La5 O12 Sn2 [C2/m], Al replacing Sn, 1 in every 4 substituted by DFT (r2SCAN) → a-axis lattice constant 13.01 Å, lattice parameter b 6.145 Å, lattice constant c 7.755 Å, mean distance between the dopant and its 6 nearest neighbours 1.930 Å, ΔV_atom/V_atom -1.806 %
Ba2 Nb5 O9 [P4/mmm], Na replacing Ba, 1 in every 4 substituted by DFT (r2SCAN) → a-axis lattice constant 4.156 Å, lattice constant c 12.23 Å, mean distance between the dopant and its 12 nearest neighbours 2.914 Å, ΔV_atom/V_atom -1.231 %
monoclinic GaTe [C2/m], Hg substituting for Ga (site 1 of 3), 8.33% Hg by r2SCAN+D3(BJ) → a-axis lattice constant 17.37 Å, lattice parameter b 4.121 Å, lattice constant c 10.61 Å, mean distance between the dopant and its 4 nearest neighbours 2.778 Å, ΔV_atom/V_atom 0.064 %
Ba1 Br6 Ca2 [P-31m] by hybrid DFT (HSE06) → a-axis lattice constant 7.473 Å, lattice constant c 6.970 Å, density 3.433 g/cm3, mean nearest-neighbor separation 2.944 Å, minimum distance between any two atoms 2.905 Å
In5GaP4As2 [Cm] by hybrid DFT (HSE06) → a-axis lattice constant 21.64 Å, lattice parameter b 4.170 Å, lattice constant c 7.224 Å, density 4.955 g/cm3, mean nearest-neighbor separation 2.506 Å, angle between the a and c axes of the conventional cell 109.4 deg
Ni1 Pd1 Pt1 Sc1 [Pmmm] by DFT (r2SCAN) → a-axis lattice constant 3.785 Å, lattice parameter b 3.929 Å, lattice constant c 3.954 Å
WNiP [P31m], S substituting for P (3-fold site), 1 in 9 by DFT (r2SCAN) → a-axis lattice constant 5.804 Å, lattice constant c 3.757 Å, mean distance between the dopant and its 3 nearest neighbours 2.234 Å, ΔV_atom/V_atom 0.036 %
Ag2 Cu1 Sn2 [Fmmm] by rVV10 → a-axis lattice constant 4.531 Å, lattice parameter b 4.558 Å, lattice constant c 20.40 Å, density 8.145 g/cm3, mean nearest-neighbor separation 2.866 Å, average nearest-neighbor distance around Sn (CN = 8) 3.153 Å